DFT results

According to DFT-PBEsol, V10AgAu [C2/m] has a ⟨d⟩ from the V site to its 14 NNs of 2.774 Å.